Simulation summary

Within rev-vdW-DF2, the reaction of adsorbed Si₂H₆ with adsorbed F to give adsorbed SiH₃SiH₂ and HF on the Si-terminated hexagonal MoSi₂(101̄1) surface is found to have a breaking Si-H bond distance at the TS of 1.95 Å, a hydrogen-fluorine distance in the activated complex (bond being formed) of 1.17 Å, a ν_imag of the transition state (magnitude, slab frozen) of 714 cm-1, a Q_ads^TS (Bader, net) of -0.34 e and a zero-point energy contribution to the forward activation barrier of -0.09 eV.